Simulation summary

compound; case; method; dTS(Mo–F) of the bond cleaved in the reaction [angstrom]; lower bound on the magnitude of the imaginary vibrational frequency at the transition state [cm-1]
Mo(110) (clean surface); reaction MoF6 → MoF4* + F* + F* (in which further bonds part too), cell footprint 1.12 nm²; r²SCAN+rVV10; 2.06; 53